First-principles data

DFT (r2SCAN) run on KCN [Pmmn] finished: energy above hull (E_hull) = 121 meV per atom, cohesive energy of the solid = 4.79 eV per atom, mass density = 1.60 g cm⁻³ [observed: KCN (Fm-3m): density = 1.5 g/cm³ (298 K)]
r2SCAN shifted to the HSE06 gap run on Sr2NF [R3m] finished: ordinary-ray index of refraction at a wavelength of 589 nm = 2.27, index of refraction for c-polarized light (589 nm) = 2.16